## RuCl₄/AlH₃(N(CH₃)₃) thermal ALD process for RuAl on Al/Ru-terminated RuAl(110), doses: 10 Pa for 2 s then 100 Pa for 10 s, with 5 s purges
a mean-field microkinetic model on optB88-vdW//rev-vdW-DF2 (worse than guessing on published processes) results
remark: this model missed its lab check; growth from the precursor alone may be false; some by-products' volatility is assumed; unlimited, CVD-like growth from an endless supply of gas, off the film's composition, with solid C favoured; the amount may depend on the film's assumed reach; the co-reactant alone keeps depositing its own metal
net Al growth per cycle at 400 °C: 1.1e+07 atoms/nm²
net Ru growth per cycle at 400 °C: 28 atoms/nm²

## thermal atomic layer deposition of Ni₂Al₃ on the aluminum-terminated (101̄1) surface of Ni₂Al₃ from Ni(1,4-diisopropyl-1,4-diazabutadiene)2 followed by Al(CH₃)₃, doses: 10 Pa for 2 s then 100 Pa for 10 s, with 5 s purges, iPr-dad: 1,4-diisopropyl-1,4-diazabutadiene
a mean-field microkinetic model on r²SCAN+rVV10//rev-vdW-DF2 (worse than guessing on published processes) results
remark: this model missed its lab check; the precursor already loosens a ligand as it lands; the model has no sink for the precursor's carbon, so any that stays limits growth; saturation is unsure, as dense layers rebuild the surface; the cycles deposit an excess of the co-reactant's metal, with solid C favoured; the co-reactant alone keeps depositing its own metal
net Al growth per cycle at 400 °C: 69 atoms/nm²
net Ni growth per cycle at 400 °C: 0.00 atoms/nm²

## thermal ALD NiAl on an Al-terminated NiAl (100) substrate, with an Ni(iPr-amd)2 dose followed in turn by AlCl₃ and H₂ doses, doses: 10 Pa for 2 s then 100 Pa for 10 s then 100 Pa for 10 s, with 5 s purges, iPr-amd: N,N'-diisopropylacetamidinate
a mean-field microkinetic model on rev-vdW-DF2 (worse than guessing on published processes) results
remark: this model missed its lab check; the model has no sink for the precursor's carbon, so any that stays limits growth; no growth of NiAl, with solid AlN favoured; that may be false, as this functional puts deposition too far uphill
net Al growth per cycle at 200 °C: 0.012 atoms/nm²
net Ni growth per cycle at 200 °C: 0.013 atoms/nm²
net Al growth per cycle at 300 °C: 0.00 atoms/nm²
net Ni growth per cycle at 300 °C: 0.00 atoms/nm²